Calculated properties

compound; space group; case; method; share of V d at the bottom of a free layer's empty states [%]
monoclinic VNBr2; C2/m; orbitals: Br N V; r2SCAN+rVV10; 51